Simulation summary

Ga12Te3Se3S4 (space group P2/m, No. 10) / vdW-DF2 (remark: doubtful: it includes the strain energy of another functional's geometry) / Ga6Se3S2–Ga6Te3S2 mixing energy (R-3m endmembers as reference) 6.533 meV per atom